Task: estimate the r²SCAN+rVV10 result for the reaction Zn-O + HF → Zn-F + H-O of one molecule with one Zn-O bond in Zn2SiO4 glass (at one 2.01 Å bond picked for a low transition state, with the attacked Zn bonded to 4 O, and the leaving O to 1 Si and 3 Zn at angles of 106°, 112° and 113° to the bond, in the product) (remark: a learned potential made the glass; other bonds change too; the molecule falls apart with no barrier).
Answer: distance from the attacked Zn to the leaving O 3.74 Å, distance from the attacked Zn to the molecule's F 1.85 Å, distance from the molecule's F to the transferred H 1.32 Å and distance from the leaving O to the transferred H 1.04 Å